Simulation summary

[HSE06 hybrid DFT] Ag(110) contact on GaAs(110) with As replaced by S at the interface, sheet concentration of 2.2×10¹⁴ atoms/cm² (remark: a lone dopant may differ; an idealized interface; the same calculation in r2SCAN failed its lab check on Si and Ge): electron barrier height = 0.79 eV, p-type SBH = 0.56 eV